Q: What does r2SCAN give for the δ-strontium metasilicate(011) surface (top layer O, then Sr)?
A: The position of filled surface states above the valence band edge is 0.64 eV, the E_CBM − E_SS (lowest unoccupied surface state) is 0.15 eV and the mean of the two principal surface stresses (tension positive) is 0.5 N/m.

Task: estimate the r2SCAN with HSE06 band edges result for the point defect Hᵢ in rutile germanium oxide (at the chemical potential limit most favorable to the defect).
Answer: ΔE_f(q = +1) with the Fermi energy at the VBM -1.41 eV and ΔE_f(q = 0) with the Fermi energy at the VBM 2.31 eV

Q: What does HSE06 give for the C_O–C_O center in α-aluminium oxide (remark: C_O–C_O(-4) may not be converged; a level of C_O–C_O may be missing)?
A: The (-4/-2) transition level above the valence band is 6.08 eV and the (-4/-2) transition level below the conduction band is 2.03 eV.

Task: estimate the r2SCAN+rVV10 result for the Ba₅Cd₂O₂Sb₄(001) surface in C2/m (top layer Cd, then Sb and, on the other side, top layer Ba, then O).
Answer: surface energy γ̄ (mean of top and bottom surfaces) 0.57 J m-2 and mean tensile surface stress averaged over in-plane directions 0.1 N/m